compound & case & theory & remark & core-level C 1s binding-energy shift (relative to C bonded to 2 H and 2 C in gaseous BuSH, 1.52 and 1.53 Å from its heavy neighbours) [eV] & initial-state part of the C 1s shift (relative to C bonded to 2 H and 2 C in gaseous BuSH, 1.52 and 1.53 Å from its heavy neighbours) [eV] & final-state (screening) part of the C 1s shift (relative to C bonded to 2 H and 2 C in gaseous BuSH, 1.52 and 1.53 Å from its heavy neighbours) [eV] \\
\hline
non-crystalline SiO2 carrying 4.1 OH per nm² of surface & C atom (in a molecule with no bond to the surface; bonded to 2 H and 2 C; 1.3 Å below the adsorbate-free surface's top heavy atom) of intact adsorbed BuSH, adsorption density 0.69 nm⁻² & r²SCAN ΔSCF on r²SCAN+rVV10 geometries & not checked against measurements; one small patch, and a learned potential made the glass; the surface is metastable, as it has a lower form & -0.83 & 0.03 & -0.86 \\